transition-state theory on r2SCAN+rVV10 run on amorphous SiO2 surface bearing 4.1 OH groups per nm², reaction O-H* + MoO2Cl2 → O-MoO2Cl* + HCl at a full inhibitor layer of 1,3-dimethylimidazol-2-ylidene (bound by IMe + H* → C5H9N2*; 0.7 per nm²), 10 Pa gas pressure, 1.45 nm² cell (remark: not checked against measurements; includes a rearrangement of the surface; one patch of a glass that a learned potential made; the slab has a lower form; with estimated vibrations) finished: log10 of the net rate per site in s⁻¹, ignoring competing reactions (250 °C) = 1.0, log10 of the net rate per site in s⁻¹, ignoring competing reactions (400 °C) = 1.5, log10 of the net rate per site in s⁻¹, ignoring competing reactions (550 °C) = 1.2
transition-state theory on optB88-vdW//r2SCAN+rVV10 run on bare W(110), reaction [C2H5O]* + Ru(tmm)(CO)3 → [C2H5O]Ru(tmm)(CO)2* + CO (Ru(tmm)(CO)3 = tricarbonyl(trimethylenemethane)ruthenium) at a full inhibitor layer of ethanol (bound by EtOH → C2H5O* + ½ H2; 6.7 per nm²), 1.48 nm² cell, gas at 10 Pa (remark: not checked against measurements; from a constrained structure, not a true saddle; the final products' energy is unknown; with estimated vibrations) finished: log10 of the net rate per site in s⁻¹, ignoring competing reactions (150 °C) = -60.5, log10 of the net rate per site in s⁻¹, ignoring competing reactions (250 °C) = -49.7, log10 of the net rate per site in s⁻¹, ignoring competing reactions (350 °C) = -42.3
transition-state theory on optB88-vdW//r2SCAN+rVV10 run on clean molybdenum (110) surface, reaction [C6H5N]H* + AlEt3 → [C6H5N]AlEt2* + C2H6 (AlEt3 = triethylaluminium) at a full inhibitor layer of aniline (bound by aniline → C6H6N* + ½ H2; 2.6 per nm²), 10 Pa gas pressure, 1.54 nm² cell (remark: not checked against measurements; with estimated vibrations) finished: log10 of the net rate per site in s⁻¹, ignoring competing reactions (150 °C) = -2.3, log10 of the net rate per site in s⁻¹, ignoring competing reactions (250 °C) = -2.4, log10 of the net rate per site in s⁻¹, ignoring competing reactions (350 °C) = -2.4
transition-state theory on HSE06-D3(BJ)//r2SCAN+rVV10 run on amorphous Al2O3 with 7.2 OH per nm², reaction O-H* + Ru(tmm)(CO)3 → O-Ru(CO)3(tmm·H)* (Ru(tmm)(CO)3 = tricarbonyl(trimethylenemethane)ruthenium) at a full inhibitor layer of acetic acid (bound by AcOH + OH* → C2H3O2* + H2O; 5.4 per nm²), less one molecule per cell,, 1.11 nm² cell, gas at 10 Pa (remark: not checked against measurements; one patch of a glass that a learned potential made; the product can fall back, so it assumes a further step that takes 1 s; the reference layer relaxed to a lower form; the slab has a lower form; with estimated vibrations) finished: log10 of the net rate per site in s⁻¹, ignoring competing reactions (150 °C) = -26.8, log10 of the net rate per site in s⁻¹, ignoring competing reactions (250 °C) = -24.4, log10 of the net rate per site in s⁻¹, ignoring competing reactions (350 °C) = -22.7
transition-state theory on HSE06-D3(BJ)//r2SCAN+rVV10 run on amorphous Si3N4 film surface with NH2 and NH site densities of 4.3 and 4.3 nm⁻², respectively, reaction N-H* + hexyne → N-(hexyne·H)* (hexyne = 3-hexyne), 10 Pa gas pressure, 1.16 nm² cell (remark: r2SCAN+rVV10 missed its lab check on sticking probabilities; its edge-sharing tetrahedra may be unusually reactive; one patch of a glass that a learned potential made; the slab has a lower form) finished: log10 of the net rate per site in s⁻¹, ignoring competing reactions (150 °C) = -16.0, log10 of the net rate per site in s⁻¹, ignoring competing reactions (250 °C) = -13.3, log10 of the net rate per site in s⁻¹, ignoring competing reactions (350 °C) = -11.4, log10 of the net rate per site in s⁻¹, ignoring competing reactions (450 °C) = -10.0
transition-state theory on optB88-vdW//r2SCAN+rVV10 run on TiN(111), with a full layer of O in the places of the next N, and H on one O in three, reaction O-H* + MoCl5 → O-MoCl4* + HCl, 0.93 nm² cell, gas at 10 Pa (remark: r2SCAN+rVV10 missed its lab check on sticking probabilities; includes a rearrangement of the surface; the saddle may be that of another motion) finished: log10 of the net rate per site in s⁻¹, ignoring competing reactions (150 °C) = 2.7, log10 of the net rate per site in s⁻¹, ignoring competing reactions (250 °C) = 4.1, log10 of the net rate per site in s⁻¹, ignoring competing reactions (350 °C) = 4.1, log10 of the net rate per site in s⁻¹, ignoring competing reactions (450 °C) = 4.1
transition-state theory on HSE06-D3(BJ)//r2SCAN+rVV10 run on amorphous HfO2 surface bearing 6.7 OH groups per nm², reaction O-H* + HfCp(NMe2)3 → O-Hf(C5H5)(NMe2)2* + HNMe2 (HfCp(NMe2)3 = (cyclopentadienyl)tris(dimethylamido)hafnium) at a full inhibitor layer of trimethoxy(propyl)silane (bound by Si(nPr)(OMe)3 + H* → SiC5H13O2* + CH4O; 2.5 per nm²), less one molecule per cell,, 10 Pa gas pressure, 1.19 nm² cell (remark: not checked against measurements; one patch of a glass that a learned potential made; with estimated vibrations) finished: log10 of the net rate per site in s⁻¹, ignoring competing reactions (150 °C) = -12.0, log10 of the net rate per site in s⁻¹, ignoring competing reactions (250 °C) = -10.8, log10 of the net rate per site in s⁻¹, ignoring competing reactions (350 °C) = -9.9
transition-state theory on optB88-vdW//r2SCAN+rVV10 run on clean ruthenium (0001) surface, reaction HfCp(OMe)3 → C8H13HfO3* + H* (by C-H scission; HfCp(OMe)3 = (cyclopentadienyl)trimethoxohafnium) at a full inhibitor layer of acetylacetone (enol) (bound by Hacac → C5H7O2* + ½ H2; 2.5 per nm²), 10 Pa gas pressure, 1.57 nm² cell (remark: not checked against measurements; assumes that the H is carried off; the inhibitors move aside, over an unknown barrier; with estimated vibrations) finished: log10 of the net rate per site in s⁻¹, ignoring competing reactions (150 °C) = -7.9, log10 of the net rate per site in s⁻¹, ignoring competing reactions (250 °C) = -7.6, log10 of the net rate per site in s⁻¹, ignoring competing reactions (350 °C) = -7.3
transition-state theory on rev-vdW-DF2//r2SCAN+rVV10 run on clean copper (111) surface, reaction [C6H4N3]* + Ru(tmm)(CO)3 → [C6H4N3]Ru(tmm)(CO)2* + CO (Ru(tmm)(CO)3 = tricarbonyl(trimethylenemethane)ruthenium) at a full inhibitor layer of benzotriazole (bound by benzotriazole → C6H4N3* + ½ H2; 4.7 per nm²), less one molecule per cell,, 10 Pa gas pressure, 1.48 nm² cell (remark: not checked against measurements; with estimated vibrations) finished: log10 of the net rate per site in s⁻¹, ignoring competing reactions (150 °C) = -23.6, log10 of the net rate per site in s⁻¹, ignoring competing reactions (250 °C) = -19.2, log10 of the net rate per site in s⁻¹, ignoring competing reactions (350 °C) = -16.2